Calculated properties

1. amorphous HfO2 and amorphous SiO2 between TiN(001) electrodes with 1.7 more O per nm², model's 6 Ti atoms bonded to five N in the electrode in a stack: PBEsol on r²SCAN geometries (remark: atoms' shifts narrowly missed their lab check; one small model of the interface) mean Ti 2p XPS binding-energy shift (initial-state approximation, referenced to the mean line position inside the electrode) 0.10 eV, minimum initial-state contribution to the Ti 2p binding-energy shift, measured from the mean line inside the electrode 0.05 eV, highest Ti 2p binding energy shift in the initial-state approximation, relative to the average binding energy in the electrode interior 0.14 eV
2. a-ZrO₂ between two TiN(001) contacts, model's 25 Ti atoms bonded to five N and one O in the electrode in a stack: PBEsol on r²SCAN geometries (remark: atoms' shifts narrowly missed their lab check; one small model of the interface; the stack has a lower, rebuilt form) mean Ti 2p XPS binding-energy shift (initial-state approximation, referenced to the mean line position inside the electrode) 0.17 eV, minimum initial-state contribution to the Ti 2p binding-energy shift, measured from the mean line inside the electrode 0.00 eV, highest Ti 2p binding energy shift in the initial-state approximation, relative to the average binding energy in the electrode interior 0.38 eV